Simulation summary

formula	symmetry	functional	remark	ΔE_mix vs. Cm AgZnGaTe₃ and Cm AgZnAlTe₃ [meV/atom]
Ag2Zn2AlGaTe6	P1	DFT (LDA)	doubtful: it includes the strain energy of another functional's geometry	0.786